r²SCAN+rVV10 predicts that lone zinc atom on a free-standing one-layer 1T-HfS2 membrane with two S vacancies, one in each face and as near each other as possible (TS for passing through the sheet) has a minimum Zn–S separation of 2.50 Å.